Computed values

## cadmium zinc sulfide Cd2Zn3S5 (space group R3m), (11-20) slab, 3.9 Å thick
AM05 results
surface energy σ: 0.33 J m⁻²